Calculations on Mn3SeS2 (space group Imm2) with r2SCAN+rVV10 yield an effective mass of electrons of 2.01 m_e.
Calculations on Al2Mg2Se5 (space group P-3m1) with r2SCAN with independent particles and rev-vdW-DF2's gap yield an independent-particle electronic dielectric constant of 6.42 and a spread of the absorption onset energy E_onset between polarisations of 0.28 eV.
Calculations on CuLa2CsTeS3 (space group Cmcm) with r2SCAN meta-GGA yield a crystallographic density Dx of 4.81 g/cm3, an energy above the convex hull of competing phases of 4 meV/atom and an atomisation energy per atom of 4.79 eV per atom.
With r2SCAN meta-GGA, we obtain for CsAu (space group Fm-3m) an effective hole mass mh* along the direction of largest mass of 0.846 m_e and a separation ΔE between the top valence band and the next lower band at the hole band edge of 1.10 eV.